1. thermal ALD of NbSi2 on Si-terminated NbSi2(10-12) from NbH3Cp2, then SiCl4, then H2, doses: 10 Pa for 2 s then 100 Pa for 10 s then 100 Pa for 10 s, with 5 s purges: a mean-field microkinetic model on r2SCAN+rVV10//rev-vdW-DF2 (worse than guessing on published processes) (remark: this model missed its lab check; the model has no sink for the precursor's carbon, so any that stays limits growth; saturation is unsure, as dense layers rebuild the surface; no growth of NbSi2; that may be false, as this functional puts deposition too far uphill) net Nb growth per cycle (100 °C) 0.00 atoms/nm², net Si growth per cycle (100 °C) 0.00 atoms/nm²